crystal & symmetry & case & functional & remark & result \\
\hline
orthorhombic vanadium oxide (V2O5) & #43 & neutral H interstitial defect, 28-site supercell, μ_O at the O-rich limit & GGA-PBEsol & - & defect formation enthalpy ΔHf -0.2 eV \\
tetragonal Fe2PtNi intermetallic & #119 & - & r²SCAN & - & net magnetization 1.8 μB per atom \\
HfPt2Ni & P4/mmm & Sc substituting for Hf, 1 in 8 & r²SCAN+rVV10 & doubtful & electronic DOS in a window of about ±0.4 eV centered on the Fermi energy 0.233 states/eV per atom \\
orthorhombic barium indium phosphide (BaInP) & #62 & (100) slab, film thickness 7.6 Å & HSE06 & doubtful & electronic DOS in a window of about ±0.2 eV centered on the Fermi energy 0.242 states/eV per atom \\
CrIr5 & Cmmm & (010) surface, 11.4 Å film & r²SCAN & - & net magnetization 0.2 μB per atom \\
rhombohedral GaAlAsSb & #160 & (11-20) slab, film thickness 10.4 Å & GGA-PBEsol & - & electron affinity 4.3 eV \\
monoclinic AuSb2S2 & #11 & two-dimensional crystal, 2-layer & LDA & doubtful: the k-mesh, or the interpolation on it, may be too coarse & electronic DOS in a window of about ±0.2 eV centered on the Fermi energy 0.225 states/eV per atom \\
triclinic Ta2Se8ICl & #1 & - & MGGAC & - & electronic DOS in a window of about ±0.4 eV centered on the Fermi energy 0.370 states/eV per atom \\